Calculations on substitutional Sn on the Pb site in hexagonal La₅Pb₃Sb (No. 193) (16.7% Sn) with r²SCAN+SOC yield an electronic DOS in a window of about ±0.4 eV centered on the Fermi energy of 0.721 states/eV per atom.

Calculations on a (101̄0)-oriented hexagonal La₆RhSn₂ surface (No. 189) (14.7 Å film) with r²SCAN+D3(BJ)-ATM+SOC (remark: doubtful: it includes the strain energy of another functional's geometry) yield a specific surface energy of 1.0 J/m^2.

With MS0, we obtain for orthorhombic La₆Hf₂Sc (No. 71) a V/N of 30 Å³ per atom.

With HSE06, we obtain for the neutral As vacancy in tetragonal Ni₉Ge₂As (No. 123) (48-atom cell) an electronic DOS in a window of about ±0.4 eV centered on the Fermi energy of 0.499 states/eV per atom.

With HSE06, we obtain for substitutional Pb on the Hg site in stannite Cu₂HgSiTe₄ (1 in 4) (remark: doubtful) a total spin magnetic moment of the cell of 0.241 μB and a highest spin magnetic moment among all atomic sites of 0.033 μB.

With HSE06, we obtain for orthorhombic InGa₃As₂P₂ (No. 25) a V/N of 23 Å³ per atom.

With r²SCAN, we obtain for rhombohedral Y₂Hf₂Ir₃ (No. 166) a ΔE_f of -1.0 eV per atom.

Calculations on the (101) surface of BeCu2I4 (I-42m) (10.5 Å film) with HISS+SOC yield a valence band maximum below the vacuum level of 6.4 eV.